DFT results

Crystal  System  Theory  Remark  Result
C on O's site with added H near the interface of amorphous Al2O3 on β-Ga2O3(-201)  3.4 Å into the β-Ga2O3 from interface 1  HSE  one site in one model; includes a wider rearrangement of the stack; an unsure charge correction; its depth differs with its charge; the passivant doesn't stay bonded at the defect; not checked against measurements  binding energy (positive if bound) relative to a free H atom (charge +4 before and after) 1.54 eV; binding energy (positive if bound) relative to a free H atom (Fermi level at the VBM of β-Ga2O3) 4.75 eV; binding energy (positive if bound) relative to a free H atom (Fermi level at mid-gap of β-Ga2O3) 2.65 eV
a Ga dangling bond (backed by three As) with added H near the interface of Al2O3 on In0.5Ga0.5As(110)  1.1 Å into the In0.5Ga0.5As from interface 1, the upper (110) face of In0.5Ga0.5As against Al2O3  HSE  one site in one model; a lower structure may be missing; not checked against measurements  binding energy (positive if bound) relative to a free H atom (charge 0 before and after) 2.92 eV; binding energy (positive if bound) relative to a free H atom (Fermi level at the VBM of In0.5Ga0.5As) 1.90 eV; binding energy (positive if bound) relative to a free H atom (Fermi level at mid-gap of In0.5Ga0.5As) 2.16 eV; binding energy (positive if bound) relative to a free H atom (Fermi level at the CBM of In0.5Ga0.5As) 2.42 eV
an N dangling bond (backed by two Si) with added H near the interface of Si3N4 on the polar faces of Al0.25Ga0.75N  3.4 Å into the amorphous Si3N4 from interface 2, the N face, (000-1), of Al0.25Ga0.75N against Si3N4  HSE  one site in one model; a lower structure may be missing; a form with H as a separate proton is probably lower; not checked against measurements  binding energy (positive if bound) relative to a free H atom (charge 0 before and after) 4.41 eV
C on Si's site with added H near the interface of pseudomorphic Si0.75Ge0.25 on Si(001)  within Si0.75Ge0.25, 3.4 Å from interface no. 1  HSE  one site in one model; not checked against measurements  binding energy (positive if bound) relative to a free H atom (charge 0 before and after) 1.70 eV; binding energy (positive if bound) relative to a free H atom (Fermi level at the VBM of Si0.75Ge0.25) 1.70 eV; binding energy (positive if bound) relative to a free H atom (Fermi level at mid-gap of Si0.75Ge0.25) 1.70 eV; binding energy (positive if bound) relative to a free H atom (Fermi level at the CBM of Si0.75Ge0.25) 1.84 eV
C on O's site with added H near the interface of amorphous SiO2 on β-Ga2O3(-201)  β-Ga2O3, d = 3.2 Å from interface 1  r²SCAN  one site in one model; includes a wider rearrangement of the stack; not checked against measurements  binding energy (positive if bound) relative to a free H atom (charge +3 before and after) 3.96 eV; binding energy (positive if bound) relative to a free H atom (charge +2 before and after) 2.47 eV
H-decorated V_N near the interface between SiO2 and the polar GaN surfaces  depth 1.3 Å in the GaN, Ga-polar (0001) face against SiO2, interface 1  r²SCAN  one site in one model; the passivant doesn't stay bonded at the defect; includes a wider rearrangement of the stack; not checked against measurements  binding energy (positive if bound) relative to a free H atom (charge -2 before and after) 3.01 eV
N on Si's site with added H near the interface of SiO2 on Si(001) (model 2)  8.3 Å into the Si from interface 1  HSE  one site in one model; the passivant doesn't stay bonded at the defect; not checked against measurements  binding energy (positive if bound) relative to a free H atom (charge 0 before and after) 2.95 eV; binding energy (positive if bound) relative to a free H atom (Fermi level at the VBM of Si) 2.58 eV; binding energy (positive if bound) relative to a free H atom (Fermi level at mid-gap of Si) 2.95 eV; binding energy (positive if bound) relative to a free H atom (Fermi level at the CBM of Si) 2.71 eV
O vacancy with added H near the amorphous HfO2/amorphous SiO2 interface (model 2)  d_int = 1.0 Å (in a-HfO2, from interface #1)  HSE  one site in one model; a lower structure may be missing; the passivant doesn't stay bonded at the defect; a nearby site is lower; a lower state of another sort isn't counted; its depth differs with its charge; not checked against measurements  binding energy (positive if bound) relative to a free H atom (Fermi level at the VBM of amorphous HfO2) 5.62 eV; binding energy (positive if bound) relative to a free H atom (Fermi level at mid-gap of amorphous HfO2) 2.84 eV
O dangling bond (backed by three Hf) with added H near the interface of amorphous HfO2 on monolayer WS2  d_int = 1.5 Å (in a-HfO2, from interface #2)  r2SCAN+rVV10  one site in one model; a lower structure may be missing; not checked against measurements  binding energy (positive if bound) relative to a free H atom (charge 0 before and after) 4.82 eV; binding energy (positive if bound) relative to a free H atom (Fermi level at the VBM of monolayer WS2) 4.57 eV; binding energy (positive if bound) relative to a free H atom (Fermi level at mid-gap of monolayer WS2) 3.71 eV; binding energy (positive if bound) relative to a free H atom (Fermi level at the CBM of monolayer WS2) 2.86 eV
H-decorated O vacancy near the interface of amorphous HfO2 on amorphous InGaZnO4  d_int = 6.3 Å (in a-InGaZnO4, from interface #1)  HSE  one site in one model; includes a wider rearrangement of the stack; the passivant doesn't stay bonded at the defect; its depth differs with its charge; not checked against measurements  binding energy (positive if bound) relative to a free H atom (Fermi level at the CBM of amorphous InGaZnO4) 2.90 eV
O-vacancy–H complex near the SiO2/Si0.5Ge0.5(001) interface (Si0.5Ge0.5 strained to Si)  within Si0.5Ge0.5, 0.3 Å from interface no. 1  r²SCAN  one site in one model; not checked against measurements  binding energy (positive if bound) relative to a free H atom (charge 0 before and after) 1.84 eV; binding energy (positive if bound) relative to a free H atom (Fermi level at the VBM of Si0.5Ge0.5) 1.96 eV; binding energy (positive if bound) relative to a free H atom (Fermi level at mid-gap of Si0.5Ge0.5) 1.87 eV; binding energy (positive if bound) relative to a free H atom (Fermi level at the CBM of Si0.5Ge0.5) 2.08 eV
H added to a threefold-coordinated C atom (bonded to three Si) near the interface of SiO2 with the polar surfaces of 4H-SiC (model 4)  in the 4H-SiC, 0.9 Å away from interface 2 with SiO2, C face (000-1)  r²SCAN  one site in one model; a lower structure may be missing; the same calculation in HSE06 missed its lab check  binding energy (positive if bound) relative to a free H atom (charge 0 before and after) 4.41 eV; binding energy (positive if bound) relative to a free H atom (Fermi level at the VBM of 4H-SiC) 4.41 eV; binding energy (positive if bound) relative to a free H atom (Fermi level at mid-gap of 4H-SiC) 4.26 eV; binding energy (positive if bound) relative to a free H atom (Fermi level at the CBM of 4H-SiC) 2.96 eV
substitutional W on an Zn site with added H near the amorphous Al2O3/amorphous InGaZn4O7 interface  d_int = 2.7 Å (in a-InGaZn4O7, from interface #1)  HSE  one site in one model; includes a wider rearrangement of the stack; an unsure charge correction; not checked against measurements  binding energy (positive if bound) relative to a free H atom (Fermi level at the VBM of amorphous InGaZn4O7) 5.06 eV; binding energy (positive if bound) relative to a free H atom (Fermi level at mid-gap of amorphous InGaZn4O7) 3.83 eV; binding energy (positive if bound) relative to a free H atom (Fermi level at the CBM of amorphous InGaZn4O7) 2.59 eV
Si on Ga's site with added H near the interface of Al2O3 on GaN(0001)  depth 3.5 Å in the GaN, Ga-polar (0001) face against Al2O3, interface 1  HISS  one site in one model; the passivant doesn't stay bonded at the defect; not checked against measurements  binding energy (positive if bound) relative to a free H atom (charge +1 before and after) -0.65 eV
O vacancy with extra H near the In-terminated InP(001)/Al2O3 interface  0.1 Å into the amorphous Al2O3 from interface 1, the upper cation-terminated (001) face of InP against Al2O3  r²SCAN  one site in one model; includes a wider rearrangement of the stack; the passivant doesn't stay bonded at the defect; a nearby site is lower; a lower state of another sort isn't counted; not checked against measurements  binding energy (positive if bound) relative to a free H atom (Fermi level at mid-gap of InP) 3.34 eV
hydrogen–nitrogen-vacancy complex in the vicinity of the Si(001)–Si3N4 interface  d_int = 0.3 Å (in a-Si3N4, from interface #1)  r²SCAN  one site in one model; the carrier is trapped on other atoms nearby; the defect moves or rebonds away from this site; includes a wider rearrangement of the stack; its depth differs with its charge; not checked against measurements  binding energy (positive if bound) relative to a free H atom (charge 0 before and after) 4.72 eV
substitutional C on an O site with added H near the amorphous SiO2/amorphous InGaZnO4 interface  d_int = 1.7 Å (in a-InGaZnO4, from interface #1)  r²SCAN  one site in one model; not checked against measurements  binding energy (positive if bound) relative to a free H atom (charge -1 before and after) 4.13 eV
F on N's site with added H near the interface of Si3N4 on the polar faces of GaN  depth 3.2 Å in the GaN, Ga-polar (0001) face against Si3N4, interface 1  HISS  one site in one model; not checked against measurements  binding energy (positive if bound) relative to a free H atom (charge +1 before and after) 2.76 eV; binding energy (positive if bound) relative to a free H atom (Fermi level at mid-gap of GaN) 1.65 eV; binding energy (positive if bound) relative to a free H atom (Fermi level at the CBM of GaN) 1.56 eV
substitutional W on an Ga site with added H near the amorphous Al2O3/amorphous InGa3Zn2O8 interface  d_int = 6.4 Å (in a-InGa3Zn2O8, from interface #1)  HSE  one site in one model; includes a wider rearrangement of the stack; an unsure charge correction; not checked against measurements  binding energy (positive if bound) relative to a free H atom (charge +3 before and after) 3.45 eV; binding energy (positive if bound) relative to a free H atom (Fermi level at the VBM of amorphous InGa3Zn2O8) 5.91 eV; binding energy (positive if bound) relative to a free H atom (Fermi level at mid-gap of amorphous InGa3Zn2O8) 4.47 eV; binding energy (positive if bound) relative to a free H atom (Fermi level at the CBM of amorphous InGa3Zn2O8) 3.25 eV
V_S+H near the h-BN/1L-MoS2 interface  defect depth 1.5 Å from interface 1, host monolayer MoS2  HSE06+D3(BJ)  one site in one model; includes a wider rearrangement of the stack; not checked against measurements  binding energy (positive if bound) relative to a free H atom (charge -2 before and after) 2.49 eV
nitrogen substituting for silicon with added hydrogen close to the interface between Si4O5N2 and Si(001)  distance from interface 1 into the Si: 2.1 Å  r²SCAN  one site in one model; includes a wider rearrangement of the stack; the defect moves or rebonds away from this site; its rebonding leaves an atom further out short of a bond; its depth differs with its charge; not checked against measurements  binding energy (positive if bound) relative to a free H atom (charge -1 before and after) 2.16 eV
an O vacancy with added H near the interface of amorphous HfO2 on amorphous Al2O3  5.0 Å into the amorphous Al2O3 from interface 1  r²SCAN  one site in one model; the defect moves or rebonds away from this site; an unsure charge correction; a lower structure may be missing; the passivant doesn't stay bonded at the defect; includes a wider rearrangement of the stack; its depth differs with its charge; not checked against measurements  binding energy (positive if bound) relative to a free H atom (Fermi level at the VBM of amorphous HfO2) 4.52 eV; binding energy (positive if bound) relative to a free H atom (Fermi level at mid-gap of amorphous HfO2) 2.30 eV
V_N+H near the h-BN/1L-WSe2 interface  1.9 Å into the h-BN from interface 1  r2SCAN+rVV10  one site in one model; includes a wider rearrangement of the stack; its depth differs with its charge; not checked against measurements  binding energy (positive if bound) relative to a free H atom (charge +1 before and after) 1.75 eV; binding energy (positive if bound) relative to a free H atom (charge 0 before and after) 3.84 eV; binding energy (positive if bound) relative to a free H atom (Fermi level at the VBM of monolayer WSe2) 2.40 eV; binding energy (positive if bound) relative to a free H atom (Fermi level at mid-gap of monolayer WSe2) 3.11 eV; binding energy (positive if bound) relative to a free H atom (Fermi level at the CBM of monolayer WSe2) 3.81 eV
substitutional C on an O site with added H near the amorphous HfO2/amorphous In3GaZn2O8 interface  d_int = 2.5 Å (in a-In3GaZn2O8, from interface #1)  HISS  one site in one model; includes a wider rearrangement of the stack; its depth differs with its charge; not checked against measurements  binding energy (positive if bound) relative to a free H atom (charge +2 before and after) 2.01 eV